First-principles data

Calculations on triclinic As1 Be1 Mg1 P3 Si2 [#1] with PET-OMAD-S (machine-learned potential) yield a transverse elastic wave velocity in the polycrystal of 3.860 km s⁻¹ and a θ_D from elastic constants of 478.6 K. With DFT (PBEsol), we obtain for RbYTlInI6 [R3] a transverse elastic wave velocity in the polycrystal of 0.715 km s⁻¹ and a θ_D from elastic constants of 67.45 K. With PET-OMat-S (machine-learned potential), we obtain for monoclinic Hg3 Mg2 S6 Se4 Zn5 [#5] a transverse elastic wave velocity in the polycrystal of 2.057 km s⁻¹ and a θ_D from elastic constants of 237.9 K. With SevenNet-l3i5 (machine-learned potential), we obtain for tetragonal Ag4 Ba1 Ca3 F4 Se2 Te2 [#107] a transverse elastic wave velocity in the polycrystal of 1.830 km s⁻¹ and a θ_D from elastic constants of 219.8 K. Calculations on LiMgLa2Rh2Si4 [C222] with MACE-MPA-0 (machine-learned potential) yield a transverse elastic wave velocity in the polycrystal of 2.905 km s⁻¹ and a θ_D from elastic constants of 364.7 K. Calculations on orthorhombic Cs1 F6 Mg1 Mn1 Rb1 [#47] with SevenNet-0+D3(BJ) (machine-learned potential) yield a transverse elastic wave velocity in the polycrystal of 2.667 km s⁻¹ and a θ_D from elastic constants of 356.3 K. With SevenNet-l3i5 (machine-learned potential), we obtain for TaNbVO6 [Cm] a transverse elastic wave velocity in the polycrystal of 2.968 km s⁻¹ and a θ_D from elastic constants of 418.5 K. With PET-MAD-S 1.6 (machine-learned potential), we obtain for monoclinic Cu1 S3 Sc5 Se5 [#8] a transverse elastic wave velocity in the polycrystal of 2.408 km s⁻¹ and a θ_D from elastic constants of 283.1 K. With DFT (PBEsol), we obtain for orthorhombic B1 Ni2 Pd1 [#63] a transverse elastic wave velocity in the polycrystal of 2.565 km s⁻¹ and a θ_D from elastic constants of 398.1 K. With DFT (PBEsol), we obtain for Y4Au4Si3Ge [Cm] a transverse elastic wave velocity in the polycrystal of 2.311 km s⁻¹ and a θ_D from elastic constants of 283.6 K. Calculations on RbKCl4 [P-1] with PET-MAD-S 1.6 (machine-learned potential) yield a transverse elastic wave velocity in the polycrystal of 1.538 km s⁻¹ and a θ_D from elastic constants of 158.2 K. With PET-MAD-S 1.6 (machine-learned potential), we obtain for rhombohedral Be1 Cd3 Se3 Te1 [#160] a transverse elastic wave velocity in the polycrystal of 1.909 km s⁻¹ and a θ_D from elastic constants of 212.7 K.